DFT results

(010)-oriented orthorhombic MgCd2Se3 surface (Imm2), terminated by CdSe over MgSe, from the bulk band edges by hybrid DFT (HSE06) => CBM depth below vacuum 4.5 eV
(010)-oriented monoclinic Ba3SrRu2O9 surface (C2/c), terminated by a half layer of Ba2Sr2 over O, from the bulk band edges by hybrid DFT (HSE06) => CBM depth below vacuum 1.1 eV
(0001)-oriented trigonal CaCO3 surface (P321), terminated by a half layer of Ca over CO3, from the bulk band edges by hybrid DFT (HSE06) => CBM depth below vacuum -0.3 eV
Lu2Ru2O7 (Fd-3m), (110) surface, ending in half a plane of O over half a plane of LuRu, half a plane of O and LuRuO3, from the bulk band edges by DFT (r2SCAN) => CBM depth below vacuum 4.5 eV
(111)-oriented orthorhombic CrMoO4 surface (Cmm2), terminated by a half layer of Cr over O and MoO, from the bulk band edges by hybrid DFT (HSE06) => CBM depth below vacuum 5.2 eV
LaY7O12 (I212121), (011) surface, ending in YO3 over 2 Y, from the bulk band edges by DFT (r2SCAN) => CBM depth below vacuum 0.7 eV
(31-2)-oriented monoclinic SrRuO3 surface (C2/m), terminated by SrRuO3 over SrRuO3, from the bulk band edges by DFT (r2SCAN) => CBM depth below vacuum 2.9 eV
(101)-oriented monoclinic Na2CO3 surface, terminated by NaCO2 over O, from the bulk band edges by DFT (r2SCAN) => CBM depth below vacuum 0.1 eV
(100)-oriented MgAgAs-type TiPtGe surface, terminated by a half layer of Pt over TiGe, from the bulk band edges by DFT (r2SCAN) => CBM depth below vacuum 3.7 eV
Ag2SiS3 (Cc), (010) surface, ending in S over SiS, from the bulk band edges by DFT (r2SCAN) => CBM depth below vacuum 3.9 eV
MgB2O4 (C2/c), (110) surface, ending in O over B, from the bulk band edges by DFT (r2SCAN) => CBM depth below vacuum 0.2 eV
(10-12)-oriented trigonal CaZn2As2 surface (P-3m1), terminated by As over Zn, from the bulk band edges by hybrid DFT (HSE06) => CBM depth below vacuum 3.3 eV
(110)-oriented tetragonal Nb2RuPtSn2 surface (I-42d), terminated by Nb2RuPtSn2 over Nb2RuPtSn2, from the bulk band edges by DFT (r2SCAN) => CBM depth below vacuum 3.9 eV
(10-2)-oriented monoclinic Pb2CrF7 surface (P21/c), terminated by F over F, F and F, from the bulk band edges by r²SCAN+U => CBM depth below vacuum 3.5 eV
(110)-oriented monoclinic TaON surface (C2/m), terminated by O over N, from the bulk band edges by hybrid DFT (HSE06) => CBM depth below vacuum 3.9 eV
(101)-oriented orthorhombic BaCaSi surface (Pnma), terminated by Ba over Si, Ba and Ca, from the bulk band edges by hybrid DFT (HSE06) => CBM depth below vacuum 1.9 eV
Ca3Ga2Ge4O14 (C2), (100) surface, ending in O over Ca, from the bulk band edges by hybrid DFT (HSE06) => CBM depth below vacuum 3.5 eV
Ba5SrO6 (C2/m), (10-1) surface, ending in Ba5SrO6 over Ba5SrO6, from the bulk band edges by hybrid DFT (HSE06) => CBM depth below vacuum 0.5 eV
(110)-oriented monoclinic Sr5Si2N6 surface (C2/c), terminated by N over Sr, from the bulk band edges by DFT (r2SCAN) => CBM depth below vacuum 0.5 eV
(010)-oriented orthorhombic BaNdSn2S6 surface (Pmc21), terminated by S over S and Ba, from the bulk band edges by DFT (r2SCAN) (remark: 4f levels left out) => CBM depth below vacuum 5.0 eV
Mg2SnGeP4 (I-4), (101) surface, ending in half a plane of P over Mg, from the bulk band edges by hybrid DFT (HSE06) => CBM depth below vacuum 3.6 eV
(101)-oriented tetragonal Si2BP surface (I-42d), terminated by a half layer of Si over P, from the bulk band edges by DFT (r2SCAN) => CBM depth below vacuum 4.6 eV
(010)-oriented monoclinic SrNi(CN)4·5H2O surface (C2/m), terminated by 2 H over 2 H and 2 N, from the bulk band edges by r²SCAN+rVV10 => CBM depth below vacuum 4.2 eV
Ba3MnSb2O9 (C2/c), (110) surface, ending in half a plane of Ba2Mn2 over O, from the bulk band edges by r²SCAN+U => CBM depth below vacuum 1.0 eV
AgZn2AlS4 (I-42m), (101) surface, ending in half a plane of Ag over S, from the bulk band edges by hybrid DFT (HSE06) => CBM depth below vacuum 3.6 eV
SrLa2Ta2N6 (I4/mmm), (001) surface, ending in N over La, from the bulk band edges by hybrid DFT (HSE06) => CBM depth below vacuum 2.6 eV
(001)-oriented monoclinic Sr2CdWO6 surface, terminated by a half layer of Sr over O, from the bulk band edges by hybrid DFT (HSE06) => CBM depth below vacuum 0.2 eV
(20-1)-oriented monoclinic Al4SiO8 surface (C2/m), terminated by O over Al, from the bulk band edges by DFT (r2SCAN) => CBM depth below vacuum 3.9 eV
HfSe2S (P21/m), (100) surface, ending in Se over Hf, from the bulk band edges by hybrid DFT (HSE06) => CBM depth below vacuum 4.6 eV
CdIn4P4S (R3m), (11-20) surface, ending in CdIn4P4S over CdIn4P4S, from the bulk band edges by hybrid DFT (HSE06) => CBM depth below vacuum 4.3 eV
(010)-oriented monoclinic RhSnS surface (P21/c), terminated by SnS over Rh, from the bulk band edges by DFT (r2SCAN) => CBM depth below vacuum 4.7 eV
KCdGeAs2 (P-1), (110) surface, ending in Cd over As, from the bulk band edges by r²SCAN+rVV10 => CBM depth below vacuum 2.9 eV